Computed values

hexagonal VMoS2Se2 [P-6m2], neutral Se vacancy defect (Va_Se), periodic cell with 24 atoms by optB88-vdW → density of states within about 0.4 eV of the Fermi energy 0.263 states/eV per atom, net spin magnetisation per cell 0.001 μ_B, maximum spin magnetic moment on a single atom 0.002 μ_B